The (110) surface of Hf3Ni4As4 (space group Immm) (no spin) was studied in r²SCAN, where its surface formation energy equals 0.9 J/m².

The (11-1) face of TeSO4 (space group Cc) was studied in r²SCAN (remark: may be polar), where its surface formation energy equals 0.5 J/m².

The (111) face of TaBe12 (space group I4/mmm) was studied in r²SCAN, where its surface formation energy equals 2.5 J/m².

The (104) face of LiNi4Al3 (space group P4/mmm) (NSP calculation) was studied in r²SCAN, where its surface formation energy equals 1.7 J/m².